Calculated properties

When orthorhombic ordered Ge0.5Sn0.5 (space group #51) is calculated with DFT (LDA), the density of states within about 0.2 eV of the Fermi level is 0.110 states/eV per atom.
When tetragonal TiIrRhGa (space group #119) is calculated with DFT-r2SCAN, the density of states within about 0.2 eV of the Fermi level is 0.254 states/eV per atom, the mean Fermi velocity is 6.947 10⁵ m/s, the Drude plasma energy (mean over directions) is 4.856 eV, the Drude plasma energy (in the basal plane) is 1.794 eV, the Drude plasma energy (along c) is 8.018 eV and the resistivity times mean free path, ρλ (mean over directions) is 15.01 10⁻¹⁶ Ω m².
We ran DFT-HSE06 on tetragonal TiPtRhZn (space group #119) (in the TiPtNiZn lattice) and found that its density of states within about 0.2 eV of the Fermi level is 0.326 states/eV per atom and its mean Fermi velocity is 7.150 10⁵ m/s.
We ran DFT-PBEsol on monoclinic Pb2SiGe2 (space group #8) (in the Sn2SiGe2 lattice) and found that its density of states within about 0.2 eV of the Fermi level is 0.138 states/eV per atom.
When W3Mo5 (space group Im-3m) is calculated with revTPSS, the density of states within about 0.2 eV of the Fermi level is 0.552 states/eV per atom.
We ran DFT (LDA) on monoclinic ordered NbW0.5Mo0.5 (space group #12) and found that its density of states within about 0.2 eV of the Fermi level is 0.598 states/eV per atom and its mean Fermi velocity is 7.496 10⁵ m/s.
We ran DFT-PBEsol on orthorhombic NbNi2 (space group #71) and found that its density of states within about 0.2 eV of the Fermi level is 0.722 states/eV per atom, its mean Fermi velocity is 3.873 10⁵ m/s, its shear modulus (Hill average) is 67.63 GPa, its Young's modulus (Hill average) is 183.8 GPa, its Poisson's ratio (Hill average) is 0.359 and its longitudinal speed of sound in a polycrystal is 5.777 km/s.
We ran vdW-DF-cx on trigonal CoNiCuSn2 (space group #156) (biaxial ε_∥ = -1%, (11-20) plane) and found that its density of states within about 0.2 eV of the Fermi level is 0.598 states/eV per atom, its energy relative to the unstrained cell is 2.066 meV/atom and its mean in-plane stress, positive in tension is -2.340 GPa.
When rhombohedral NaTlSe2 (space group #166) (in the NaTlS2 lattice) is calculated with DFT-PBEsol, the density of states within about 0.2 eV of the Fermi level is 0.121 states/eV per atom.
We ran DFT-HSE06 on ScCu2Zn (space group Fm-3m) (on the lattice of ScAu2Zn) and found that its density of states within about 0.2 eV of the Fermi level is 0.564 states/eV per atom and its mean Fermi velocity is 5.790 10⁵ m/s.
We ran DFT-r2SCAN on orthorhombic TaRh2 (space group #65) (biaxial ε_∥ = +0.8%, (001) plane) and found that its density of states within about 0.2 eV of the Fermi level is 0.438 states/eV per atom, its energy relative to the unstrained cell is 2.136 meV/atom and its mean in-plane stress, positive in tension is 2.968 GPa.
We ran vdW-DF-C09 on cubic TiNiCuAl (space group #216) (biaxial ε_∥ = +0.5%, (001) plane) and found that its density of states within about 0.2 eV of the Fermi level is 0.510 states/eV per atom, its mean Fermi velocity is 3.133 10⁵ m/s, its energy relative to the unstrained cell is 0.360 meV/atom and its mean in-plane stress, positive in tension is 0.870 GPa.
When TiAuAl2 (space group P4/mmm) is calculated with HISS+SOC, the density of states within about 0.2 eV of the Fermi level is 0.327 states/eV per atom and the mean Fermi velocity is 6.712 10⁵ m/s.
We ran DFT-r2SCAN on tetragonal ZrTiSi (space group #139) and found that its density of states within about 0.2 eV of the Fermi level is 0.910 states/eV per atom.
When tetragonal Zn3Cu (space group #139) (in the Au3Cu lattice) is calculated with DFT-PBEsol, the density of states within about 0.2 eV of the Fermi level is 0.345 states/eV per atom and the mean Fermi velocity is 10.45 10⁵ m/s.
When tetragonal Mg3Cu2Tl (space group #123) is calculated with r²SCAN+SOC, the density of states within about 0.2 eV of the Fermi level is 0.268 states/eV per atom.
When rhombohedral PbGeSi3 (space group #160) (in the SnGeSi3 lattice) is calculated with DFT-HSE06, the density of states within about 0.2 eV of the Fermi level is 0.085 states/eV per atom.
When hexagonal LaAuZn (space group #187) is calculated with DFT-HSE06, the density of states within about 0.2 eV of the Fermi level is 0.506 states/eV per atom and the mean Fermi velocity is 5.600 10⁵ m/s.
We ran DFT-r2SCAN on tetragonal NbTi2Ru3 (space group #123) and found that its density of states within about 0.2 eV of the Fermi level is 0.533 states/eV per atom.
When orthorhombic NiGe (space group Pnma) is calculated with DFT-r2SCAN, the density of states within about 0.2 eV of the Fermi level is 0.302 states/eV per atom.
We ran DFT-r2SCAN on tetragonal W5NbAl2 (space group #115) and found that its density of states within about 0.2 eV of the Fermi level is 0.289 states/eV per atom.
We ran DFT-r2SCAN on cubic TiRuRhMg (space group #216) and found that its density of states within about 0.2 eV of the Fermi level is 0.586 states/eV per atom, its mean Fermi velocity is 5.132 10⁵ m/s, its Drude plasma energy (mean over directions) is 5.615 eV and its resistivity times mean free path, ρλ (mean over directions) is 8.780 10⁻¹⁶ Ω m².
We ran AM05 on tetragonal Fe2RuIn3 (space group #123) and found that its density of states within about 0.2 eV of the Fermi level is 1.102 states/eV per atom, its spin polarisation near the Fermi level is -64.87 % and its largest spin moment on one atom is 2.030 μB.
We ran DFT-r2SCAN on tetragonal Ti2RuZn (space group #123) (uniaxial [001] strain of +1%) and found that its density of states within about 0.2 eV of the Fermi level is 0.401 states/eV per atom, its mean Fermi velocity is 3.264 10⁵ m/s, its energy relative to the unstrained cell is 0.644 meV/atom and its uniaxial stress, positive in tension is 1.290 GPa.